Computed values

Task: estimate the DFT-PBEsol result for HgSnBi in I4mm (on the lattice of InSnBi).
Answer: density of electronic states g(E) within roughly 0.2 eV on either side of the Fermi level 0.523 states/eV per atom and mean Fermi velocity ⟨vF⟩ 10.00 10⁵ m/s

Q: What does DFT-PBEsol give for RuTi7 in I4/mmm?
A: The optical reflectance for 589 nm light is 58.36 %, the index of refraction at 589 nm is 3.256, the extinction coefficient κ (λ = 589 nm) is 3.628, the index of refraction at 193 nm is 1.067 and the extinction coefficient κ (λ = 193 nm) is 1.995.

Task: estimate the DFT-HSE06 result for C3SiSn4 in R3m.
Answer: density of electronic states g(E) within roughly 0.2 eV on either side of the Fermi level 0.278 states/eV per atom

Task: estimate the HSE06@PBE result for Al2BaO6Zr in P2_1/c (ε_biax = +1.2% in the (001) plane).
Answer: calculated minimum direct band gap 5.760 eV